Simulation summary

Compound & Symmetry & Functional & Result \\
\hline
Sc2ZrNi2CuSn3 & #44 & DFT (r2SCAN) & K_0 108 GPa \\
AlGeSe & #166 & HSE06+D3 & calculated E_g 1.27 eV \\
NaSc6OsBr12 (11-20) & #148 & DFT (r2SCAN) & CO adsorption energy with the functional used in this calculation -0.51 eV; adsorbate bond length d(CO) 1.123 angstrom \\
CaLa5Si12ON21 & #1 & hybrid DFT (HSE06) & calculated E_g (direct) 4.45 eV; density ρ 4.60 g/cc; energy relative to competing phases 14 meV atom⁻¹ \\
Ba2CaZrH2O4 & P4/mmm & DFT (r2SCAN) & modulus of elasticity in shear 61 GPa; Young's modulus (Y) 151 GPa \\
Sr2HfSiO6 & #225 & DFT (r2SCAN) & K_0 203 GPa \\
Sc3RuBr4 (20-1) & #11 & r²SCAN+rVV10 & surface energy 0.14 J/m2 \\
KGdHfO4 & Cmcm & hybrid DFT (HSE06) & calculated E_g (direct) 5.45 eV \\